First-principles data

LAK on r2SCAN geometries run on amorphous Ga-Zn-O with Ga:Zn = 1:2, O atom (bonded to 1 Ga and 2 Zn; 3.36 Å from the defect) at an O vacancy holding one H (charge -1; as H on metal; the missing O was bonded to 4 Zn; nearest metals Zn at 1.6 Å, Zn at 1.8 Å, Zn at 1.9 Å, Zn at 2.1 Å and Zn at 2.9 Å) (remark: such values missed their lab check; a learned potential made the glass; it may ionize in a larger cell; metals trap two of the electrons, and in HSE06 such forms are almost never as stable as charge +1) finished: C_Q (e²qQ/h) of ¹⁷O = 4.23 MHz
r2SCAN run on InGaZnO4 in the amorphous phase, O atom (bonded to 3 Ga; 3.04 Å from the defect) at an O vacancy (charge 0; the missing O was bonded to 1 In, 1 Ga and 1 Zn; nearest metals In at 1.6 Å, Ga at 1.7 Å, Zn at 2.2 Å, Zn at 3.0 Å and Ga at 3.6 Å) (remark: such values missed their lab check; a learned potential made the glass) finished: C_Q (e²qQ/h) of ¹⁷O = 6.23 MHz, EFG tensor asymmetry = 0.36
r2SCAN run on a-InGaZnO (In:Ga:Zn = 10:1:1), O atom (of a hydroxyl; neighbours Zn at 2.08 Å (which has 4 O), In at 2.18 Å (5 O), In at 2.35 Å (6 O); H at 0.985 Å; 0.99 Å from the defect) at interstitial H (charge +1; as a hydroxyl; nearest metals In at 2.5 Å, In at 2.7 Å, Zn at 2.7 Å, In at 2.9 Å and In at 3.1 Å) (remark: such values missed their lab check; a learned potential made the glass) finished: C_Q (e²qQ/h) of ¹⁷O = -5.23 MHz, EFG tensor asymmetry = 0.50
r2SCAN with semicore states run on a-InGaZnO (In:Ga:Zn = 5:1:6), O atom (bonded to 2 In and 1 Zn at 1.93 to 2.12 Å), defect-free, quenched sample 4 (remark: such values missed their lab check; a learned potential made the glass) finished: C_Q (e²qQ/h) of ¹⁷O = 4.94 MHz